## CaFeIrSi2 (space group I-4m2)
r²SCAN results
shear modulus: 69.5 GPa
modulus of elasticity in tension: 175 GPa
negative ratio of transverse to axial strain: 0.26
crystallographic density Dx: 7.04 g/cm3
bulk modulus under hydrostatic loading: 123 GPa
universal anisotropy factor AU: 0.32

## Sr2ScGaTe5 (space group Cmc21)
r2SCAN+rVV10 results
bulk modulus divided by modulus of rigidity: 1.82
compressional wave velocity: 3.44 km s⁻¹
transverse sound velocity: 1.94 km s⁻¹
average acoustic velocity: 2.16 km s⁻¹
Debye temperature: 203 K
κL,min: 0.41 W/(m K)

## CaVMoO6 (space group Cc)
r2SCAN+U results
∂Eg/∂p: -10.9 meV/GPa
computed volumetric deformation potential of the energy gap: 1.06 eV
computed volume deformation potential of the minimum direct band gap: 0.76 eV
logarithmic derivative of the magnetic moment with respect to volume: 0.19
bulk modulus under hydrostatic loading: 97.1 GPa

## Ca2IrPt3Sn4 (space group P-4m2)
r²SCAN results
mean Bader effective charge QB of Ca: 1.46 e
mean Bader effective charge QB of Ir: -0.95 e
mean Bader effective charge QB of Pt: -1.35 e
mean Bader effective charge QB of Sn: 0.52 e

## KTa(AsO4)2 (space group C2/m)
r²SCAN results
As 4p orbital occupancy per atom: 1.2
As 4p-band center vs. VBM (occupied states): -4.63 eV
O 2p orbital occupancy per atom: 4.9
O 2p-band center vs. VBM (occupied states): -2.42 eV

## Ca2LaPt (space group Pnma)
r²SCAN results
density of states at the Fermi level: 0.89 per eV per atom

## SrPaS3 (space group Pnma)
r²SCAN results
shortest Pa–S distance: 2.72 Å
shortest Sr–S distance: 2.93 Å

## KAlF4 (space group P21/m)
r²SCAN results
shortest Al–F distance: 1.76 Å
shortest K–F distance: 2.61 Å

## BaMg2Ga3 (space group Cmcm)
r²SCAN results
C_abs/V of a small sphere in water (400–700 nm): 14 μm²/μm³
C_abs/V of a small sphere in water (700–1350 nm): 4.2 μm²/μm³

## Na4CaU3N8 (space group R-3m)
r2SCAN shifted to the HSE06 gap with spin–orbit coupling results
computed onset–gap separation (E_onset − E_gap): 0.06 eV
lowest photon energy with direct absorption coefficient α_dir ≥ 10 μm⁻¹: 3.05 eV
direct absorption coefficient at 589 nm: 0.00 per μm
ideal solar conversion efficiency of a 0.5 micron thick PV cell without phonon-assisted absorption: 16.1 %

## TlSnSbO6 (space group P42nm)
r²SCAN results
shortest Sb–O distance: 1.99 Å
shortest Sn–O distance: 2.07 Å
shortest Tl–O distance: 2.19 Å

## MoO3 (space group P63/m)
r²SCAN results
shear modulus: 27.5 GPa
modulus of elasticity in tension: 67.4 GPa
negative ratio of transverse to axial strain: 0.23
crystallographic density Dx: 3.88 g/cm3
bulk modulus under hydrostatic loading: 31.6 GPa
universal anisotropy factor AU: 1.8
experiment: MoO3 (Pnma): density 4.7 g/cm³ (given as relative density)